First-principles data

At the rVV10 level, trigonal ZnBiP (space group P3m1, #156) shows a calculated band gap of 0.00 eV.
At the r2SCAN level, tetragonal Cd4SnO5 (space group I4, #79) shows a volume of 13.7 Å³/atom.
According to Stillinger-Weber (force field), trigonal Zn4S2SeTe (space group P3m1, #156) has a lowest optical phonon at the zone centre (negative if imaginary) of 30.34 cm⁻¹.
At the rev-vdW-DF2 level, CaAl2SnO6 (space group P-3m1) shows a lowest optical phonon at the zone centre (negative if imaginary) of 110.5 cm⁻¹.
According to rVV10, monoclinic benzene (C6H6) (space group P21/c, #14) (at 4 GPa) has a mean electron effective mass of 1.04 m_e.
At the HSE06 level, SnHg4Se2Te3 (space group R3m) shows a calculated band gap of 0.00 eV.
At the LDA level, tetragonal Rb3AlF6 (space group I4/mmm, #139) (remark: doubtful) shows a hole mass (harmonic mean over directions) of 7.109 m_e.
At the r2SCAN level, cubic NbMo4Co (space group F-43m, #216) (remark: not the ground state; doubtful; without LO-TO splitting) shows a highest zone-center phonon frequency of 356 cm-1.
At the BLYP level, Sr2CoAsO6 (space group I4/m) (remark: not the ground state) shows a calculated band gap of 0.00 eV.
At the MACE-MPA-0 (machine-learned potential) level, Sb2SeO6 (space group Ccce) shows a volume of 13.7 Å³/atom.
According to PBEsol+D3(BJ), NaAg2AlF6 (space group Fm-3m) (remark: doubtful: it includes the strain energy of another functional's geometry) has a formation energy of -2.35 eV/atom.
According to HISS, tetragonal UIr2Si2 (space group I4/mmm, #139) has a calculated band gap of 0.00 eV. In the lab, UIr2Si2 (CaBe2Ge2 type, P4/nmm) shows a band gap of 0 eV (a metal, no gap).
At the HSE06 level, Ge5MoRh4 (space group P4/mmm) shows a formation energy of -0.36 eV/atom.
According to r2SCAN, KTlZn2P2 (space group P-3m1) has a volume of 23.9 Å³/atom.
According to HSE06+BSE, orthorhombic tin monotelluride (space group Pnma, #62) has a median energy of the optical transitions of 2.287 eV.
According to r2SCAN, Ga2Al3P5 (space group Cm) (+1.5% uniaxial strain along [100], other dimensions held) has an onset of strong absorption (10 per μm) of 3.379 eV, a reflectance at 589 nm of 27.10 %, a refractive index at 589 nm of 3.171, an extinction coefficient at 589 nm of 0.000, a refractive index at 193 nm of 1.546 and an extinction coefficient at 193 nm of 3.023.